Calculated properties

Formula, Symmetry, Case, Functional, Remark, Result
monoclinic ZrO2, -, "Zr-site Pd, charge -3, spin 1/2, about C1 symmetry, nucleus: Zr with 7 O at 2.06 to 2.32 Å, 2.93 Å from the atom with the most spin", DFT-HSE06, -, atomic spin population (Voronoi partitioning) -0.004 electrons; s contribution to the site's PAW-sphere spin magnetisation -0.001 electrons; d-projected spin magnetization within the atom's PAW sphere -0.003 electrons
Ni(111) with 1.2 F per nm² on its terrace, -, "etch step *Ni + *F → NiF(g) (the Ni is an adatom, and takes F from the terrace), 0.83 nm² cell", r2SCAN+rVV10, not checked against measurements; a higher saddle may lie on the way, activation barrier 0.23 eV; reverse barrier from the adsorbed products 0.35 eV
A-La2O3, -, "vacancy-Hf pair (V_{O}–Hf_{La}), charge 0, spin 1/2, on the O site with 4 La at a mean 2.39 Å, about Cs symmetry, nucleus: La with 7 O at 2.36 to 2.69 Å, 3.9 Å from the atom with the most spin, mean of 2 alike", DD-PBE0 on HSE06 geometries, this charge is never the stable one, atomic spin population (Voronoi partitioning) 0.005 electrons
bare GaSb(110), -, "etch step *Ga + *SbH2 + HF(g) → *Ga-F + SbH3(g) (HF turning SbH2 into SbH3; once the site has reacted with 2 HF), 1.58 nm² cell", r2SCAN+rVV10, not checked against measurements; other bonds change too; the reference surface relaxed to a lower form, "ΔE_rxn (separated reactants → separated products, most favourable site found) -0.03 eV"
reactant complex (RC) for the ligand-exchange reaction RuF5 + SiCl4 → RuClF4 + SiCl3F in the gas phase, -, quartet PES, ωB97X-D3(BJ), -, entropy change from the isolated reactants at 298 K and 1 bar -153.0 J/(mol K); net charge of the first reactant fragment from Hirshfeld population analysis -0.25 e; net spin population on the first reactant fragment 3.00
transition state of the gas-phase addition Mo((CH3)3CN)2Cl2 + H2 → MoH((CH3)3CNH)((CH3)3CN)Cl2, -, on the singlet potential energy surface, ωB97X-D3(BJ), -, H–H distance of the bond being broken 1.15 Å; Mayer bond index of the cleaving H–H bond 0.32; Mo-H distance (forming bond) 1.78 Å; MBO of the forming Mo–H bond 0.66; H-N distance (forming bond) 1.33 Å; MBO of the forming H–N bond 0.35
polar Pca2_1 Hf0.5Zr0.5O2(001) slab between the Ta faces of two TaN(111) electrodes shorted together, -, "8 cation planes thick, ordered alloy, rock-salt TaN strained to fit the film, abrupt single-domain model, polarization counted from cubic fluorite, with 1 O added for each outermost cation at its top interface", TASK on r2SCAN+rVV10 geometries, not checked against measurements; an electrode reconstructed, difference in average electron barrier height of the two interfaces (polarization up minus down) -0.58 eV
YAG (Y3Al5O12), Ia-3d, "Cu on Al's site, on the 16a site with 6 O neighbours at a mean 1.92 Å, with the pure elements as reservoirs", rev-vdW-DF2 with HSE06 band edges, not checked against measurements, formation energy ΔEf with the Fermi level at the center of the bandgap 7.35 eV; stable charge state q at midgap EF -1 e